DFT results

rev-vdW-DF2//r2SCAN+rVV10 gives the reaction O-H* + Ru(EtCp)2 → O-Ru(EtCp)* + EtCpH (Ru(EtCp)2 = bis(ethylcyclopentadienyl)ruthenium) at a full inhibitor layer of 1,2,4-triazole (bound by triazole + OH* → C2H2N3* + H2O; 3.4 per nm²) on amorphous SiO2 with 4.1 OH per nm² (1.45 nm² cell) (remark: not checked against measurements; from a constrained structure, not a true saddle; one patch of a glass that a learned potential made; the slab has a lower form) an apparent barrier (transition state vs. separated reactants) of 5.27 eV and a surface reaction barrier starting from the adsorbed state of 5.98 eV.